Q: What does Boltzmann equation in the hybrid HSE06 give for Fe3Si2O8 (P21/c) (temperature: 300)?
A: The phonon ⟨Γ/ω⟩ at 300 K (HSE06, BTE) is 1.94 % and the off-diagonal share of the lattice thermal conductivity at 300 K in an HSE06 BTE calculation is 8.72 %.

Q: What does r2SCAN give for chalcopyrite MgSnAs2?
A: The ρ_calc is 4.40 g/cm³, the ΔE vs. competing phases is -40 meV/atom and the energy of cohesion is 3.09 eV/atom.

Q: What does r2SCAN give for the ordered PbTe0.5Se0.5(10-17) surface (R-3m)?
A: The E_surf is 0.29 J m-2.

Q: What does r2SCAN+rVV10 give for the (121) surface of Y3AuO (Pnma)?
A: The E_surf is 1.47 J m-2.

Task: estimate the r2SCAN+rVV10 result for Hg2CdSe2S (Imm2).
Answer: net magnetization 0.00 Bohr magnetons per atom

Q: What does r2SCAN give for FeSi4P4 (P1) (temperature: 900, carriers: holes, doping: 19)?
A: The p-type power factor anisotropy at 900 K (AMSET, best-axis peak over worst-axis value at the same doping) is 1.5, the ZT_max (p-type, T = 900 K, κph assumed) is 1.79, the hole deformation potential is 1.5 eV, the high-frequency dielectric constant used as input to AMSET is 14.7, the total (electronic + ionic) dielectric constant passed to AMSET is 18.0 and the effective polar-optical-phonon (POP) energy is 48 meV.

Q: What does Boltzmann equation in r2SCAN+rVV10 give for BiGa2Te4 (P4/nnc)?
A: The wave-like tunneling fraction of the lattice thermal conductivity at 300 K from the Boltzmann transport equation with r2SCAN is 5.16 %, the ratio of largest to smallest principal lattice thermal conductivity at 300 K from the phonon Boltzmann equation at the r²SCAN level is 1.85, the minimum over directions of the lattice thermal conductivity κl at 300 K from r2SCAN Boltzmann transport is 1.39 W/(m·K), the mean relative phonon linewidth at 300 K (BTE, r2SCAN) is 1.22 %, the Tr(κL)/3 at 300 K from DFT (r2SCAN) and the Boltzmann transport equation is 1.79 W/(m·K) and the average lattice thermal conductivity at 300 K for a grain size of 20 nm (r2SCAN+rVV10) is 0.670 W/(m·K).

Q: What does r2SCAN give for Ca2LaN (I4/mmm)?
A: The formation energy is -0.64 eV/atom.

Q: What does r2SCAN with the coupling to phonons give for Cu5Ag (P4/mmm)?
A: The r2SCAN electronic specific heat coefficient γ, including any spin-orbit correction is 4.60 mJ/(mol K²).

Task: estimate the Boltzmann equation in r2SCAN result for Cd4Al6O12Te (I-43m).
Answer: wave-like tunneling fraction of the lattice thermal conductivity at 300 K from the Boltzmann transport equation with r2SCAN 5.00 % and mean relative phonon linewidth at 300 K (BTE, r2SCAN) 1.30 %

Q: What does DD-RSH-CAM with spin-orbit coupling give for Ga5As3S3 (Cm)?
A: The theoretical band gap is 2.50 eV.

Q: What does r2SCAN+D4 give for C6H2F4 (P2_1/c)?
A: The bulk modulus B0 is 11 GPa.

Q: What does r2SCAN give for the Tb3In5S12(001) surface (P2_1/m)?
A: The E_surf is 0.49 J m-2.

Task: estimate the r2SCANh result for brownmillerite Sr2In2O5 (Ima2).
Answer: formation energy -2.36 eV/atom

Task: estimate the derived from AMSET without the carriers' screening of phonons (r2SCAN's bands fitted to HSE06's, with spin-orbit coupling), and from the phonons' Boltzmann equation (r2SCAN) result for CdIn2GeN4 (I-42m).
Answer: p-type zT_max at 300 K using the computed κ_lat 0.0148

Q: What does rev-vdW-DF2 give for SrRu2As2 (I4/mmm)?
A: The net magnetization is 0.00 Bohr magnetons per atom.

Task: estimate the r2SCAN result for Mg2NiIn8 (P4/mmm).
Answer: ρ(300 K) for 8 nm × 8 nm wire (r2SCAN, SOC-corrected where applicable) 26.2 micro-ohm cm, electron transport relaxation time τtr at 300 K (Drude model, r2SCAN, incl. any SOC correction) 6.2 fs, electrical resistivity due to phonon scattering at 77 K in the Ziman approximation, using r2SCAN with any correction for spin-orbit interaction 3.66 micro-ohm cm, ħω_p (r2SCAN, incl. any SOC correction) 6.90 eV, d ln ρe-ph/dT at T = 300 K (r2SCAN, SOC-corrected where applicable) 0.342 % per K and ratio of worst-direction to best-direction resistivity in r2SCAN, after any SOC correction 1.42

Q: What does r2SCAN+rVV10 give for Nb3Cl7 (Cmce)?
A: The bulk modulus B0 is 32 GPa.

Q: What does HSE06 give for brown phase BaNd2CuO5 (remark: 4f levels left out)?
A: The theoretical smallest direct band-gap energy Eg,dir is 3.88 eV and the theoretical band-gap energy (incl. SOC) is 3.59 eV.

Q: What does r2SCAN give for AlSe (R3m)?
A: The electron effective mass m* is 0.45 m_0.

Q: What does r2SCAN give for Rb2LaCl5 (Pnma)?
A: The κph,a (300 K, r2SCAN BTE) is 0.46 W/(m·K), the κL along b at 300 K (r2SCAN, phonon BTE) is 0.71 W/(m·K), the phonon thermal conductivity along the c axis at 300 K from r2SCAN Boltzmann transport calculations is 0.48 W/(m·K), the thermal-conductivity-weighted median phonon mean free path at 300 K from r2SCAN BTE calculations is 10.1 nm, the mean κ_lat at 300 K with no phonon–isotope scattering (r2SCAN phonon BTE) is 0.55 W/(m·K) and the Γ_4ph/Γ_total of heat-carrying phonons at 300 K (r2SCAN, BTE) is 14.9 %.

Q: What does Meep, on r2SCAN give for WGe2 (Pnma)?
A: The polarization extinction ratio (PER) of the wire grid at 365 nm is 48.4 dB and the wire-grid transmittance T at λ = 365 nm is 53 %.

Task: estimate the Boltzmann equation in r2SCAN result for huntite-type CeSc3(BO3)4 (remark: without scattering by spins).
Answer: ratio of largest to smallest principal lattice thermal conductivity at 300 K from the phonon Boltzmann equation at the r²SCAN level 1.05, minimum over directions of the lattice thermal conductivity κl at 300 K from r2SCAN Boltzmann transport 2.35 W/(m·K) and Tr(κL)/3 at 300 K from DFT (r2SCAN) and the Boltzmann transport equation 2.39 W/(m·K)

Task: estimate the derived from displacements and Berry phases for the dielectric response (r2SCAN+U) result for Cu3MgV4O14 (P1).
Answer: lowest IR-active phonon frequency 86 cm⁻¹

Task: estimate the HSE06 result for MnNb2O6 (Pbcn).
Answer: mean free path above which phonons carry half of the heat at 300 K (Boltzmann transport, HSE06) 23.1 nm and relative contribution of four-phonon processes to the scattering of heat-carrying modes at 300 K, from the Boltzmann transport equation with HSE06 4.0 %

Q: What does the Wannier-Mott model (on r2SCAN's masses and permittivity) give for YGaN2 (Pmc2_1) (remark: by the Wannier-Mott model)?
A: The theoretical exciton binding energy included in the optical gap is 0.07 eV.

Task: estimate the r2SCAN result for Sr3Ag11 (Immm).
Answer: square root of the Fermi-surface average of v_F² 8.14 10⁵ m/s, Drude plasma frequency for E ∥ a 5.22 eV, ωp (E ∥ b) 4.59 eV and ωp,c 4.68 eV

Q: What does PET-MAD give for CaScPd2 (P4/mmm) (temperature: 1200)?
A: The max(αa, αb, αc) − min(αa, αb, αc) for 300–1200 K (MD, universal ML potential) is 3.7 ×10⁻⁶ K⁻¹.

Task: estimate the r2SCAN+rVV10 result for In2GeTe4 (I-4).
Answer: min. optical phonon freq. (Γ point) 23 cm⁻¹ and maximum phonon frequency ω_max 177.4 cm⁻¹

Task: estimate the an optimally tuned hybrid (PBE-based) result for Ba3Sc2O6 (I4/mmm).
Answer: optimally tuned αSR 24.2 % and spread of the WF selected for tuning 1.53 Å²

Q: What does RPBE against the same mixture relaxed again give for Co3O2(BO3) (Pbam) (compare: mixture)?
A: The ΔE_RPBE vs. competing-phase mixture is 77 meV/atom.

Experimentally, GeSe2 (amorphous) has an optical gap of 2.1 eV (298 K).
Q: What does r2SCAN give for GeSe2 (Fdd2)?
A: The theoretical band gap is 1.88 eV.